Computed values

PET-OMAD-S (machine-learned potential) run on tetragonal CaHg₂Zn₂Se₅ (calcium mercury zinc selenide) [I4̄m2] finished: mean atomic volume = 27.0 A^3/atom